Crystal	Symmetry	Theory	Result
FeMn	P4/nmm, No. 129	r2SCAN	colour CIELAB (L*) 81; colour CIELAB (a*) -4; colour CIELAB (b*) 1; colour CIELAB (C*) 4
Li4MgTeO6	C2	r2SCAN	mean Bader basin volume (Li) 3.0 Å³; mean Bader basin volume (Mg) 4.4 Å³; mean Bader basin volume (Te) 8.3 Å³; mean Bader basin volume (O) 14.3 Å³